An O atom (bonded to 1 Ga and 2 Zn; 3.55 Å from the defect) at an O vacancy (charge +2; the missing O was bonded to 1 In, 1 Ga and 1 Zn; nearest metals In at 2.1 Å, Zn at 2.2 Å, Ga at 2.4 Å, Zn at 2.9 Å and Zn at 3.0 Å) in InGaZnO4 in the amorphous state was studied in r2SCAN (remark: such values missed their lab check; a learned potential made the glass), where its quadrupole coupling C_Q of ¹⁷O equals 4.49 MHz and its field-gradient asymmetry η equals 0.20.